According to r2SCAN, BaPdAgBiSb [Pma2] (2/2 superlattice) has a N(E) within ~0.4 eV of EF of 0.394 states/eV per atom.
According to rMS-RPBEl, RuSi2 [P4/mmm] has a N(E) within ~0.4 eV of EF of 0.280 states/eV per atom.
According to r2SCAN+rVV10, Ti2CoSb (titanium cobalt antimonide) [P21/m] has a N(E) within ~0.4 eV of EF of 0.709 states/eV per atom.
At the HSE06 level, the Sr-Ag-Pd-Au compound Sr2AgPdAu8 [P-6m2] (1/1 superlattice) (remark: doubtful) shows a N(E) within ~0.4 eV of EF of 0.280 states/eV per atom.
At the PBEsol level, SiGe3C [Imm2] shows a N(E) within ~0.4 eV of EF of 0.069 states/eV per atom.
According to r2SCAN, BaCaHg2Ge2 (barium calcium mercury germanide) [P-3m1] (1/1 superlattice) has a N(E) within ~0.4 eV of EF of 0.171 states/eV per atom.
At the optB88-vdW level, CoPt2NiAl4 [Pmmm] shows a N(E) within ~0.4 eV of EF of 0.460 states/eV per atom, a spin polarisation in the vicinity of the Fermi level of -7.31 % and a maximum site-projected spin moment of 0.539 μB.
At the r2SCAN level, the Ta-Ti-Co compound TaTiCo2 [Pmmm] (3/3 superlattice) shows a N(E) within ~0.4 eV of EF of 0.560 states/eV per atom, a spin polarisation in the vicinity of the Fermi level of 54.78 % and a maximum site-projected spin moment of 1.702 μB.